DFT results

We ran rVV10 on ScGeTaO6 in P42nm and found that its calculated minimum direct energy gap is 2.382 eV. When cubic ordered Nb3Se0.75S0.25 in Fm-3 is calculated with HSE06 hybrid DFT, the N(E) within ~0.4 eV of EF is 0.453 states/eV per atom.